First-principles data

formula	case	functional	remark	core-level Zn 2p3/2 binding-energy shift (relative to the substrate's own line) [eV]
fluorinated wurtzite ZnO(10-10), with 11.9 F per nm²	surface Zn atom (bonded to 2 O and F, and to Cl of the adsorbate; 1.2 Å below the adsorbate-free surface's top heavy atom) beside reacted SiH2Cl2 (split into ClFH2Si (with F from the slab, with no bond to the surface) and Cl (on Zn)), coverage 0.75 per nm²	HSE06 ΔSCF on r2SCAN+rVV10 geometries	its lab check passed, but had no case like this; the surface is metastable, as it has a lower form; other products may be lower	0.32